crystal & space group & case & functional & remark & result \\
\hline
KLaRu2O6 & P4/mmm & -2.4% uniaxial strain along [001] & PBE & - & N(E) within ~0.2 eV of E$_{F}$ 0.595 states/eV per atom; strain energy 4.380 meV atom⁻¹; uniaxial stress σ (positive in tension) -5.362 GPa \\
hexagonal gallium monotelluride & - & - & LDA (VWN) & - & N(E) within ~0.2 eV of E$_{F}$ 0.024 states/eV per atom \\
hcp elemental iron & P6$_{3}$/mmc & - & TPSS & doubtful & N(E) within ~0.2 eV of E$_{F}$ 1.221 states/eV per atom; average v$_{F}$ 3.642 10⁵ m/s \\
ZrSi3C2Ge2 & Cmm2 & - & r2SCAN & - & N(E) within ~0.2 eV of E$_{F}$ 0.192 states/eV per atom \\